Computed values

## Hg2Zn2SeTe3 [P3m1], (11-20) surface, 10.9 Å film
PBEsol results
surface formation energy: 0.19 J/m^2